Simulation summary

1. PtTl2Br2Cl4 (I4/mmm, No. 139): hybrid DFT (HSE06) theoretical direct band gap 2.23 eV, theoretical band gap with SOC 2.07 eV, theoretical min. direct gap (incl. SOC) 2.23 eV
2. RbNa2SnF8 (P2/m): hybrid DFT (HSE06) theoretical direct band gap 4.55 eV, theoretical band gap with SOC 4.55 eV
3. IrMnLi2O6 (C2, No. 5): hybrid DFT (HSE06) theoretical direct band gap 1.96 eV
4. ZnCdMg2S4 (I-42m, No. 121): hybrid DFT (HSE06) theoretical direct band gap 3.46 eV, theoretical band gap with SOC 3.44 eV
5. Sr2NAt (R-3m, No. 166): r2SCAN+rVV10 theoretical direct band gap 2.16 eV, theoretical band gap with SOC 1.62 eV, theoretical min. direct gap (incl. SOC) 1.62 eV
6. Bi2GeS4 (R-3m, No. 166): hybrid DFT (HSE06) theoretical direct band gap 1.22 eV, theoretical band gap with SOC 0.74 eV, theoretical min. direct gap (incl. SOC) 0.76 eV
7. PuPa2Rb2Te6 (C2/m, No. 12): hybrid DFT (HSE06) theoretical direct band gap 0.39 eV
8. Ho3SbO3 (C2/m): hybrid DFT (HSE06) (remark: 4f levels left out) theoretical direct band gap 1.44 eV, theoretical band gap with SOC 0.86 eV, theoretical min. direct gap (incl. SOC) 1.43 eV